Simulation summary

MoTi (R-3m, No. 166) by DFT-PBEsol -> V/N 15.7 A^3/atom
InSbSeTe2, sheet, +1.5% biaxial strain in its plane by PW91 -> harmonic mean of the directional hole effective masses 1.123 mₑ
Al4B4N4As3P (P-6m2), +4.5% biaxial strain in the (0001) plane by PBE+D3(BJ) (remark: doubtful) -> E_strained − E_unstrained 92.48 meV/atom
Sn6N (P-31c) by GFN1-xTB (tight binding) -> lowest zone-center optical phonon frequency (negative if imaginary) 77.67 cm⁻¹
MgCaF4 (Cmmm, No. 65), +3.6% uniaxial deformation along [100] by DFT-PBEsol -> E_strained − E_unstrained 6.728 meV/atom, applied uniaxial stress (σ > 0 for tension) 4.585 GPa
PbSn3Ge4Si4 (Cm, No. 8), +0.5% uniaxial deformation along [010] by GFN1-xTB (tight binding) -> E_strained − E_unstrained 0.168 meV/atom, applied uniaxial stress (σ > 0 for tension) 0.336 GPa
wurtzite ZnTe, biaxially strained by +0.8% in the (0001) plane by bond-order (force field) -> E_strained − E_unstrained 1.051 meV/atom, half-trace of the in-plane stress tensor (compression negative) 0.760 GPa
Ta2AsP (Imm2, No. 44), uniaxial strain ∥ [010]: +4.5%, transverse dimensions constant by DFT-PBE -> lowest zone-center optical phonon frequency (negative if imaginary) 122.1 cm⁻¹
Al2YScN4 (P-42m, No. 111) by DFT-PBEsol -> calculated smallest valence-to-conduction band gap at the same k-point 1.705 eV
BN, 2D sheet by DFT (r2SCAN) -> electron band mass 0.94 mₑ
PaNdBa2O6 (Fm-3m, No. 225) by MACE-MPA-0 (machine-learned potential) -> lowest zone-center optical phonon frequency (negative if imaginary) -159.8 cm⁻¹
NiCoO2 (R-3m, No. 166), +1.5% uniaxial deformation along [0001] by PET-OMat-S (machine-learned potential) -> V/N 9.7 A^3/atom